DFT results

Calculations on orthorhombic In2Ba2O5 with DFT-r2SCAN yield an rms vibrational amplitude of O in the a direction at 298 K of 0.097 Å, an rms displacement u_rms of O along [010] at T = 298 K of 0.101 Å and a r.m.s. amplitude of thermal vibration of O along the c-axis at T = 298 K of 0.108 Å.
With r2SCAN+rVV10, we obtain for r-BS (space group R-3m) a r.m.s. amplitude of thermal vibration of B along the c-axis at T = 298 K of 0.088 Å, a B RMS displacement ⊥ c at 298 K of 0.069 Å, a r.m.s. amplitude of thermal vibration of S along the c-axis at T = 298 K of 0.086 Å and a S RMS displacement ⊥ c at 298 K of 0.062 Å.
Calculations on Ta2Ba2O7 (space group Cmcm, No. 63) with DFT-r2SCAN yield an rms vibrational amplitude of Ba in the a direction at 298 K of 0.069 Å, an rms displacement u_rms of Ba along [010] at T = 298 K of 0.108 Å, a r.m.s. amplitude of thermal vibration of Ba along the c-axis at T = 298 K of 0.084 Å, an rms vibrational amplitude of Ta in the a direction at 298 K of 0.058 Å, an rms displacement u_rms of Ta along [010] at T = 298 K of 0.066 Å and a r.m.s. amplitude of thermal vibration of Ta along the c-axis at T = 298 K of 0.060 Å.
Calculations on Sr2Bi2O2Se3 (space group C2/m) with DFT-r2SCAN yield an rms vibrational amplitude of Sr in the a direction at 298 K of 0.113 Å, an rms displacement u_rms of Sr along [010] at T = 298 K of 0.101 Å, a r.m.s. amplitude of thermal vibration of Sr along the c-axis at T = 298 K of 0.126 Å, an rms vibrational amplitude of Bi in the a direction at 298 K of 0.118 Å, an rms displacement u_rms of Bi along [010] at T = 298 K of 0.098 Å and a r.m.s. amplitude of thermal vibration of Bi along the c-axis at T = 298 K of 0.113 Å.
Calculations on φ-In2Ag (space group I4/mcm, No. 140) with DFT-r2SCAN yield a r.m.s. amplitude of thermal vibration of Ag along the c-axis at T = 298 K of 0.106 Å, an Ag RMS displacement ⊥ c at 298 K of 0.148 Å, a r.m.s. amplitude of thermal vibration of In along the c-axis at T = 298 K of 0.157 Å and an In RMS displacement ⊥ c at 298 K of 0.145 Å.
With r2SCAN+U, we obtain for Fe2O(PO4) (space group C2/c) an rms vibrational amplitude of Fe in the a direction at 298 K of 0.072 Å, an rms displacement u_rms of Fe along [010] at T = 298 K of 0.072 Å, a r.m.s. amplitude of thermal vibration of Fe along the c-axis at T = 298 K of 0.074 Å, an rms vibrational amplitude of P in the a direction at 298 K of 0.060 Å, an rms displacement u_rms of P along [010] at T = 298 K of 0.061 Å and a r.m.s. amplitude of thermal vibration of P along the c-axis at T = 298 K of 0.065 Å.
Calculations on V2Si2O7 (space group P-1, No. 2) with r2SCAN+U yield an rms vibrational amplitude of V in the a direction at 298 K of 0.062 Å, an rms displacement u_rms of V along [010] at T = 298 K of 0.058 Å, a r.m.s. amplitude of thermal vibration of V along the c-axis at T = 298 K of 0.065 Å, an rms vibrational amplitude of Si in the a direction at 298 K of 0.058 Å, an rms displacement u_rms of Si along [010] at T = 298 K of 0.061 Å and a r.m.s. amplitude of thermal vibration of Si along the c-axis at T = 298 K of 0.067 Å.
With DFT-r2SCAN, we obtain for Dy2CuS2O14Te2 (space group P-1, No. 2) an rms vibrational amplitude of O in the a direction at 298 K of 0.104 Å, an rms displacement u_rms of O along [010] at T = 298 K of 0.104 Å and a r.m.s. amplitude of thermal vibration of O along the c-axis at T = 298 K of 0.103 Å.